First-principles data

Crystal; Space group; Case; Functional; DOS at E_F [states/(eV atom)]
NiAl; Pm-3m; randomly placed Ni atoms on Al sites, 2.8 per 100 lattice sites, or 6% of the Al sites; LDA on PBEsol geometries; 0.45